Simulation summary

| compound | space group | case | theory | remark | result |
|---|---|---|---|---|---|
| β-Si3N4(0001) functionalized with NH2 at 6.0/nm² and NH at 6.0/nm² | - | band of the scissor of NH2 bonded to Hf (2 modes per cell) at the reacting site after the step N-Hf(NH2)(NMe2)2* + NH3 → N-Hf(NH2)2(NMe2)* + HNMe2 (earlier: Hf(NMe2)4 binds at N-H and loses NMe2 as HNMe2, then NH3 replaces the grafted group's NMe2 with NH2, releasing HNMe2), cell covering 1.5 square nanometres | rev-vdW-DF2 | such values missed their lab check in r2SCAN+rVV10; the product may have lower forms | intensity-weighted centroid of the harmonic frequencies 1496 cm^-1 |
| the reaction MoO2Cl2* → MoOCl2* + O* on Mo(321) precovered with 5.4 Si per nm² | - | 1.11 nm² cell | optB88-vdW//rev-vdW-DF2 | the same calculation in rev-vdW-DF2 missed its lab check on clean surfaces' barriers | Ea,app (from the gas-phase reactant) -3.53 eV; ΔΔE_TS (covered − clean, each vs. gas phase) 2.28 eV |
| Si(OEt)4 adsorbed on W(110), with half a layer of O in threefold hollows (2×1) | - | associative (non-dissociative) adsorption at 0.88 nm⁻² | vdW-DF2 | not checked against measurements | adsorbate binding energy Eb (more negative = stronger binding) -1.11 eV |
| amorphous ternary oxide containing indium and zinc in a mole ratio of 2 to 1 | - | O atom (bonded to 2 In and 2 Zn; 3.11 Å from the defect) at an O vacancy holding two H (charge +2; as one H on metal and a hydroxyl; the missing O was bonded to 1 In and 2 Zn; nearest metals Zn at 1.7 Å, In at 2.1 Å, Zn at 2.5 Å, In at 3.4 Å and In at 3.5 Å) | HSE06 on r2SCAN geometries | such values missed their lab check; a learned potential made the glass; the sign means little, as η is near 1 | electric quadrupole coupling constant C_Q of the O-17 nucleus 2.01 MHz |
| A-La2O3 | - | O_i–Hf_La center, charge +2, spin 1/2, about C1 symmetry, nucleus: La with 8 O at 2.34 to 3.14 Å, 4.88 Å from the atom with the most spin | DD-PBE0 on HSE06 geometries | the isotropic part lacks core polarization | ¹³⁹La isotropic hyperfine coupling constant 6.23 MHz; axial component T of the ¹³⁹La A-tensor (A∥ = a_iso + 2T) 4.55 MHz |
| zinc-blende GaP | - | v_Ga–Mg_Ga center, lowest-energy configuration for each charge state | HSE | the pair may not be bound; an unsure charge correction; not checked against measurements | V_rel (q = -4, EF = VBM) -3.8 Å^3; relaxation volume for q = -4, EF at the CBM 9.1 Å^3 |
| diffusion of the pair of substitutional Sb and a vacancy on Si sites along the coincidence interface of tetragonal WSi2(110) with Ti-terminated TiN(111) | - | coincidence-site match of 4:9 surface cells, θ = 0.2°, TiN strain 1.2%, 0.4% | GGA-PBEsol | the same calculation in r2SCAN missed its lab check; an idealized interface | migration energy along [-111] 2.62 eV; migration barrier in the plane, perpendicular to [-111] 2.62 eV; lowest activation energy for migration along the boundary minus that in the bulk 1.56 eV; migration barrier in the easiest direction minus the bulk's, plus the segregation energy 0.47 eV |
| H interstitial near the interface between HfO2 and Ga-terminated GaAs(001) | - | 0.1 Å into the GaAs from interface 2, the lower cation-terminated (001) face of GaAs against HfO2, bonded to 1 O at charge +1, bonded to 1 Ga + 1 Hf at charge -1 | r²SCAN | one site in one model; the same calculation in HSE06 missed its lab check | (+1/-1) charge transition level above the VBM of GaAs 0.72 eV |
| amorphous ternary oxide containing indium and gallium in a mole ratio of 1 to 2 | - | O atom (bonded to 1 In and 2 Ga; 2.74 Å from the defect) at an O vacancy holding one H (charge -1; as H on metal; the missing O was bonded to 3 Ga; nearest metals Ga at 1.9 Å, Ga at 2.2 Å, Ga at 2.5 Å, Ga at 2.5 Å and Ga at 2.9 Å) | r²SCAN | not checked against measurements; a learned potential made the glass; metals trap two of the electrons, and in HSE06 such forms are almost never as stable as charge +1; includes a lasting rearrangement of the glass; without the cell's charged background, about 0.2 eV higher per unit of positive charge; with the core hole its sign may differ | initial-state chemical shift of the O 1s binding energy from its mean in the defect-free film -0.18 eV; O 1s binding energy shift without final-state effects, relative to the same atom in the absence of the defect -0.02 eV |
| Ta5N6 | P6_3/mcm, No. 193 | Ir interstitial migration | r²SCAN | - | Bader charge on Ir at the saddle point -0.08 e; Ir magnetic moment at the saddle point 0 μ_B; relaxation volume at the saddle point 24.2 Å^3; d_min(Ir-N) at the TS 1.92 Å; d_min(Ir-Ta) at the TS 2.44 Å |
| reactant complex of the gas-phase ligand exchange Mo((CH3)3CN)2Cl2 + AlH3 → MoH((CH3)3CN)2Cl + AlH2Cl | - | spin multiplicity 1 | ωB97X-D3(BJ) | - | S_rel (298 K, 1 bar, separated reactants as zero) -170.9 J/(mol K); molybdenum–aluminum interatomic distance for the additional bond joining the reactants 2.82 Å; Mayer bond order of the additional Mo–Al bond between the two reactants 0.24; nitrogen–aluminum interatomic distance for the additional bond joining the reactants 1.97 Å; Mayer bond order of the additional N–Al bond between the two reactants 0.59; Hirshfeld charge of the first reactant fragment 0.19 e |
| In-Ga-Zn oxide (amorphous, 2:1:2 metal atomic ratio) | - | Ga atom (bonded to 4 O; 3.96 Å from the defect) at interstitial H (charge -1; as a hydroxyl; nearest metals Zn at 2.6 Å, Zn at 2.7 Å, In at 2.7 Å, Ga at 3.0 Å and Zn at 3.2 Å) | LAK on r2SCAN geometries | such values missed their lab check; a learned potential made the glass; it may ionize in a larger cell; metals trap two of the electrons, and in HSE06 such forms are almost never as stable as charge +1; includes a lasting rearrangement of the glass | C_Q (e²qQ/h) of ⁷¹Ga 28.3 MHz |
| underdense amorphous InGaZnO4 of density 4.75 g/cm³ | - | metal with the most spin at an O vacancy holding one H (charge 0; with one electron trapped on metals) | r²SCAN | not checked against measurements; a learned potential made the glass; this method's Ga and In couplings were 30 to 70% too small in two measured radicals; the isotropic part lacks core polarization; such forms are almost never the stable ones; most sites may ionize in a larger cell | average Fermi contact coupling A_iso of ⁶⁹Ga over the 5 sites where that is Ga 2512 MHz; min. A_iso(⁶⁹Ga) of 5 sites where that is Ga 1666 MHz; max. A_iso(⁶⁹Ga) of 5 sites where that is Ga 4288 MHz; scatter (1σ) of the isotropic ⁶⁹Ga hyperfine coupling over 5 sites where that is Ga 1045 MHz |
| single niobium adatom at an A-type step, with its square microfacet, on Ir(111) | - | - | GGA-PBEsol | - | energy change on moving from the terrace to the foot of the step -1.517 eV |
| reaction Ru(acac)2(CO)2* → Ru(acac)(CO)2* + acac* on Al-terminated RuAl(100) precovered with 11.2 H per nm² | - | 1.61 nm² cell, acac: acetylacetonate | optB88-vdW//rev-vdW-DF2 | the same calculation in rev-vdW-DF2 missed its lab check on clean surfaces' barriers; the saddle is mainly another motion than the bond's breaking | activation energy from the adsorbed reactant 0.57 eV |
| cubic CdTe | - | point defect Mo_Cd, total magnetic moment 3 μB for q = +1 and 4 μB for q = 0 | DD-r2SCAN | such values missed their lab check | spectral width of the emission at T = 0 K (e⁻ capture, initial q = +1) 0.12 eV; spectral width of the emission at T = 0 K (h⁺ capture, initial q = 0) 0.13 eV |